Computed values

According to Stillinger-Weber (force field), Cd2HgZn3Se6 (P3m1) has a lowest zone-center optical phonon frequency (negative if imaginary) of 29.42 cm-1.